With DFT (r2SCAN), we obtain for Ti₂Ta₂Nb₅ (space group P-1) a volume of 18 Å3/atom.
Calculations on CsKU₂O₇ (space group P4/mmm) with r²SCAN shifted to the HSE06 gap + spin-orbit coupling yield an ordinary-ray index of refraction at a wavelength of 589 nm of 2.06 and an index of refraction along c at a wavelength of 589 nm of 2.03.